First-principles data

Task: estimate the DD-PBE0 on HSE06 geometries result for Au on Si's site next to interstitial C in diamond cubic Si (Fd-3m) (charge -2, spin 1/2, about Cs symmetry, nucleus: Au with 5 Si at 2.42 to 2.52 Å, part of the defect, 3.48 Å from the atom with the most spin) (remark: another electronic state than HSE06's).
Answer: net spin within the atom's Voronoi cell 0.101 electrons